DFT results

AgZn₂InSe₄ (space group No. 121) by PBEsol+D3(BJ) (remark: without LO-TO splitting) -> highest zone-center phonon 236 cm-1
Rb₂GeF₂Cl₄ (space group No. 139) by GGA-PBEsol (remark: doubtful) -> hole mass (harmonic mean over directions) 1.352 m_e
Na2CdCl2Br2 (space group I4/mmm) by r²SCAN -> density 3.190 g/cm³, mean distance to the nearest neighbour 2.693 Å, lattice constant a 5.178 Å, lattice constant c 15.11 Å, mean distance from the Na site to its 9 nearest neighbours 3.429 Å
Ga₅NP₃As (space group No. 44) by B3PW91 -> calculated smallest direct gap 1.651 eV